Simulation summary

C10H14CoN8O2 (P-1) / r2SCAN+rVV10 shifted to the HSE06 gap / onset of direct absorption at 1 per μm 5.11 eV / theoretical onset above band gap 0.75 eV / onset of direct absorption at 10 per μm 5.80 eV / direct absorption at 589 nm 0.00 per μm / efficiency of an ideal solar cell 0.5 μm thick by direct absorption 0.0 %
OSc2Zr (Cmmm) / r2SCAN meta-GGA / electrons per atom (filled shells, Sc 3d) 1.7 / band centre from the Fermi level (filled shells, Sc 3d) -1.60 eV / electrons per atom (filled shells, Zr 4d) 3.0 / band centre from the Fermi level (filled shells, Zr 4d) -1.12 eV / electrons per atom (filled shells, O 2p) 4.9 / band centre from the Fermi level (filled shells, O 2p) -6.12 eV